Simulation summary

Compound, Space group, Case, Method, D(E) averaged from about 0.2 eV below to about 0.2 eV above E_F [states/eV per atom], ⟨v_F⟩ [10⁵ m/s], Total energy per atom referenced to zero strain [meV per atom], "σ (uniaxial, tension positive) [GPa]"
TaW, Cmmm, "-4.5% uniaxial strain along [010], other dimensions held", DFT-PBEsol, 0.652, 7.155, 42.53, -19.53